First-principles data

crystal; case; functional; remark; energy to move that N into the electrode [eV]; number of electrons that the defect gives the bottom electrode's own atoms (Bader); number of electrons that the defect gives the top electrode's own atoms (Bader); Bader charge of the moved N [e]; depth of the moved N past the electrode's first metal plane [Å]
wurtzite-phase AlN(0001) film with top and bottom NiAl(110) electrodes shorted together; 8 cation planes thick, CsCl-type NiAl strained to fit the film, abrupt single-domain model, polarized from bottom to top, with one N moved from the film's outermost layer into the electrode at the bottom interface, one per 42 Å², neutral cell; r²SCAN+rVV10; "not checked against measurements; the electrode is strained by up to 6.0%; an electrode reconstructed"; 4.00; -1.35; 0.06; -1.62; 0.56